Calculated properties

Crystal & Space group & System & Functional & Result \\
\hline
Ni$_3$CoGe$_2$Si$_2$ & Amm2 & $\mathrm{Ir_{Co}}$ defect, 1 in 4 & HSE06 hybrid DFT & D(E) averaged from about 0.4 eV below to about 0.4 eV above E$_F$ 0.138 states/eV per atom \\
Pd$_3$Ru$_3$Ta$_2$ & Pmmm & $\mathrm{Ag_{Pd}}$ defect (next to 2 Pd, 6 Ru and 4 Ta), 1 in 12 & r2SCAN+SOC & D(E) averaged from about 0.4 eV below to about 0.4 eV above E$_F$ 0.679 states/eV per atom \\
AgLa$_6$Mg$_5$ (100) surface & Cmmm & 8.2 Å film & DFT (PBEsol) & E$_{surf}$ 0.9 J m-2 \\
AlCr$_2$VB$_4$ & Pmmm & $\mathrm{O_{i}}^{0}$ defect, 32-atom cell & optPBE-vdW & D(E) averaged from about 0.4 eV below to about 0.4 eV above E$_F$ 0.368 states/eV per atom \\
BiSrO$_2$Br (010) surface & P2$_1$/m & 4.2 Å film & r2SCAN meta-GGA & E$_{vac}$ − E$_{VBM}$ 6.3 eV \\
Ag$_2$Ca$_3$ (100) surface & P4/mbm & 4.0 Å film & PET-OMAD-S (machine-learned potential) & E$_{surf}$ 0.7 J m-2 \\
GaIn$_2$As$_2$Sb (100) surface & I-4m2 & 6.4 Å film & GW (G0W0 from r2SCAN) & calculated E$_g$^dir 1.343 eV \\
PtSnS$_2$Se$_2$ & C2/m & isolated sheet, 2 layers & HSE06+D3 & calculated bandgap 1.5 eV \\
Ga$_5$AlAu$_3$La$_3$ & Cm & - & PET-OMat-S (machine-learned potential) & G$_{VRH}$ 32.51 GPa; VRH Young's modulus 84.31 GPa; highest zone-center phonon frequency of the computed cell 274.3 1/cm; ΔH$_{mix}$ relative to LaAuGa$_2$ (R-3m) and LaAuAl$_2$ (R-3m) 0.059 meV/atom; ν$_{VRH}$ 0.297; polycrystalline longitudinal sound velocity 3.630 km s⁻¹ \\
Al$_2$Cu$_2$Co (110) surface & I4mm & 4.2 Å film & DFT (PBEsol) & D(E) averaged from about 0.2 eV below to about 0.2 eV above E$_F$ 0.634 states/eV per atom; electron spin polarization in an energy window around E$_F$ -34.24 %; largest local spin magnetic moment μ$_{spin}$ 1.077 μB \\
Al$_3$Ta$_5$C & P-31m & - & DFT (PBEsol) & D(E) averaged from about 0.4 eV below to about 0.4 eV above E$_F$ 0.420 states/eV per atom \\
ZrSc$_3$Sb$_2$ & P-4m2 & $\mathrm{Zr_{Sc}}^{0}$ defect (5-fold site), 24-atom cell, from the pure elements & r2SCAN meta-GGA & defect formation energy 0.5 eV \\